## YPdAuZn (space group R3m)
r²SCAN results
absorptive part of the interband relative permittivity at 0.5 eV: 65
absorptive part of the interband relative permittivity at 0.75 eV: 38
absorptive part of the interband relative permittivity at 1 eV: 26
absorptive part of the interband relative permittivity at 1.25 eV: 19
absorptive part of the interband relative permittivity at 1.5 eV: 13
absorptive part of the interband relative permittivity at 2 eV: 9.6

## BaAg2 (space group I41/amd)
r²SCAN results
absorptive part of the interband relative permittivity at 3 eV: 4.3
absorptive part of the interband relative permittivity at 5 eV: 3.1

## La2Cu3Zn2 (space group C2/m)
r²SCAN results
absorptive part of the interband relative permittivity at 3 eV: 7.7
absorptive part of the interband relative permittivity at 5 eV: 6.4

## Sc3As2Te (space group P63/mmc)
r²SCAN results
absorptive part of the interband relative permittivity at 3 eV: 13
absorptive part of the interband relative permittivity at 5 eV: 8.7

## Hf2W3Si4 (space group P21/c)
r²SCAN results
absorptive part of the interband relative permittivity at 3 eV: 13
absorptive part of the interband relative permittivity at 5 eV: 12

## SrIr3Ge7 (space group R-3c)
r²SCAN results
absorptive part of the interband relative permittivity at 0.5 eV: 30
absorptive part of the interband relative permittivity at 0.75 eV: 20
absorptive part of the interband relative permittivity at 1 eV: 13
absorptive part of the interband relative permittivity at 1.25 eV: 21
absorptive part of the interband relative permittivity at 1.5 eV: 21
absorptive part of the interband relative permittivity at 2 eV: 20

## iron monosilicide (FeSi) (space group Pm-3m)
r²SCAN results
absorptive part of the interband relative permittivity at 3 eV: 18
absorptive part of the interband relative permittivity at 5 eV: 7.6

## ZrPd14In (space group P4/mmm)
r²SCAN results
absorptive part of the interband relative permittivity at 0.5 eV: 79
absorptive part of the interband relative permittivity at 0.75 eV: 64
absorptive part of the interband relative permittivity at 1 eV: 47
absorptive part of the interband relative permittivity at 1.25 eV: 32
absorptive part of the interband relative permittivity at 1.5 eV: 29
absorptive part of the interband relative permittivity at 2 eV: 21

## Sc3PtGa3Ge2 (space group P-62m)
r²SCAN results
absorptive part of the interband relative permittivity at 3 eV: 19
absorptive part of the interband relative permittivity at 5 eV: 9.9

## FePt3 (space group I4/mmm)
r²SCAN results
absorptive part of the interband relative permittivity at 0.5 eV: 90
absorptive part of the interband relative permittivity at 0.75 eV: 66
absorptive part of the interband relative permittivity at 1 eV: 50
absorptive part of the interband relative permittivity at 1.25 eV: 42
absorptive part of the interband relative permittivity at 1.5 eV: 37
absorptive part of the interband relative permittivity at 2 eV: 35

## La3Rh3Ga (space group Cmcm)
r²SCAN results
absorptive part of the interband relative permittivity at 3 eV: 15
absorptive part of the interband relative permittivity at 5 eV: 7.8

## Cu4AgZn5 (space group P4/mmm)
r²SCAN results
absorptive part of the interband relative permittivity at 3 eV: 12
absorptive part of the interband relative permittivity at 5 eV: 4.6

## Mg2Ag5In (space group Pbam)
r²SCAN results
absorptive part of the interband relative permittivity at 3 eV: 5.5
absorptive part of the interband relative permittivity at 5 eV: 2.7

## Sc4NiGe8 (space group Pmm2)
r²SCAN results
absorptive part of the interband relative permittivity at 0.5 eV: 86
absorptive part of the interband relative permittivity at 0.75 eV: 51
absorptive part of the interband relative permittivity at 1 eV: 33
absorptive part of the interband relative permittivity at 1.25 eV: 24
absorptive part of the interband relative permittivity at 1.5 eV: 25
absorptive part of the interband relative permittivity at 2 eV: 21

## Sr2Pd2Ga (space group Immm)
r²SCAN results
absorptive part of the interband relative permittivity at 0.5 eV: 63
absorptive part of the interband relative permittivity at 0.75 eV: 56
absorptive part of the interband relative permittivity at 1 eV: 30
absorptive part of the interband relative permittivity at 1.25 eV: 19
absorptive part of the interband relative permittivity at 1.5 eV: 16
absorptive part of the interband relative permittivity at 2 eV: 8.6

## TaMoC (space group C2/m)
r²SCAN results
absorptive part of the interband relative permittivity at 0.5 eV: 44
absorptive part of the interband relative permittivity at 0.75 eV: 40
absorptive part of the interband relative permittivity at 1 eV: 29
absorptive part of the interband relative permittivity at 1.25 eV: 32
absorptive part of the interband relative permittivity at 1.5 eV: 31
absorptive part of the interband relative permittivity at 2 eV: 23

## La2Pd4ZnAs3 (space group P-4m2)
r²SCAN results
absorptive part of the interband relative permittivity at 3 eV: 10
absorptive part of the interband relative permittivity at 5 eV: 7.3

## RhPtZn6 (space group Pmm2)
r²SCAN results
absorptive part of the interband relative permittivity at 3 eV: 11
absorptive part of the interband relative permittivity at 5 eV: 7.9

## VWIr6 (space group P4/mmm)
r²SCAN results
absorptive part of the interband relative permittivity at 3 eV: 32
absorptive part of the interband relative permittivity at 5 eV: 12

## Pd4PtCu3 (space group Pmma)
r²SCAN results
absorptive part of the interband relative permittivity at 3 eV: 10
absorptive part of the interband relative permittivity at 5 eV: 5.5

## Ti2GaC (space group R3m)
r²SCAN results
absorptive part of the interband relative permittivity at 3 eV: 15
absorptive part of the interband relative permittivity at 5 eV: 12

## Zn6Ga2Al (space group P-1)
r²SCAN results
absorptive part of the interband relative permittivity at 3 eV: 9.9
absorptive part of the interband relative permittivity at 5 eV: 1.5

## WRh2Pd4 (space group C2/m)
r²SCAN results
absorptive part of the interband relative permittivity at 0.5 eV: 150
absorptive part of the interband relative permittivity at 0.75 eV: 92
absorptive part of the interband relative permittivity at 1 eV: 75
absorptive part of the interband relative permittivity at 1.25 eV: 61
absorptive part of the interband relative permittivity at 1.5 eV: 44
absorptive part of the interband relative permittivity at 2 eV: 37

## AcAg2Ge2 (space group I4/mmm)
r²SCAN results
absorptive part of the interband relative permittivity at 3 eV: 15
absorptive part of the interband relative permittivity at 5 eV: 7.6

## Ba2Ag3ZnAl4 (space group P-4m2)
r²SCAN results
absorptive part of the interband relative permittivity at 0.5 eV: 49
absorptive part of the interband relative permittivity at 0.75 eV: 36
absorptive part of the interband relative permittivity at 1 eV: 33
absorptive part of the interband relative permittivity at 1.25 eV: 27
absorptive part of the interband relative permittivity at 1.5 eV: 23
absorptive part of the interband relative permittivity at 2 eV: 15

## Mo3ReBe8 (space group P3m1)
r²SCAN results
absorptive part of the interband relative permittivity at 0.5 eV: 69
absorptive part of the interband relative permittivity at 0.75 eV: 36
absorptive part of the interband relative permittivity at 1 eV: 33
absorptive part of the interband relative permittivity at 1.25 eV: 42
absorptive part of the interband relative permittivity at 1.5 eV: 30
absorptive part of the interband relative permittivity at 2 eV: 32

## ScHf2Ir9 (space group P4/mmm)
r²SCAN results
absorptive part of the interband relative permittivity at 3 eV: 23
absorptive part of the interband relative permittivity at 5 eV: 15

## Y3NiAg2In3 (space group P-62m)
r²SCAN results
absorptive part of the interband relative permittivity at 0.5 eV: 33
absorptive part of the interband relative permittivity at 0.75 eV: 39
absorptive part of the interband relative permittivity at 1 eV: 27
absorptive part of the interband relative permittivity at 1.25 eV: 23
absorptive part of the interband relative permittivity at 1.5 eV: 27
absorptive part of the interband relative permittivity at 2 eV: 19

## LaAuIn4 (space group Cmcm)
r²SCAN results
absorptive part of the interband relative permittivity at 0.5 eV: 111
absorptive part of the interband relative permittivity at 0.75 eV: 74
absorptive part of the interband relative permittivity at 1 eV: 49
absorptive part of the interband relative permittivity at 1.25 eV: 35
absorptive part of the interband relative permittivity at 1.5 eV: 30
absorptive part of the interband relative permittivity at 2 eV: 24

## Y2Zr2GaSb (space group I4mm)
r²SCAN results
absorptive part of the interband relative permittivity at 3 eV: 11
absorptive part of the interband relative permittivity at 5 eV: 7.1

## La2Mg4IrPt (space group Amm2)
r²SCAN results
absorptive part of the interband relative permittivity at 0.5 eV: 62
absorptive part of the interband relative permittivity at 0.75 eV: 45
absorptive part of the interband relative permittivity at 1 eV: 27
absorptive part of the interband relative permittivity at 1.25 eV: 22
absorptive part of the interband relative permittivity at 1.5 eV: 21
absorptive part of the interband relative permittivity at 2 eV: 19

## Zr2AgGa (space group Fm-3m)
r²SCAN results
absorptive part of the interband relative permittivity at 0.5 eV: 49
absorptive part of the interband relative permittivity at 0.75 eV: 35
absorptive part of the interband relative permittivity at 1 eV: 42
absorptive part of the interband relative permittivity at 1.25 eV: 31
absorptive part of the interband relative permittivity at 1.5 eV: 24
absorptive part of the interband relative permittivity at 2 eV: 23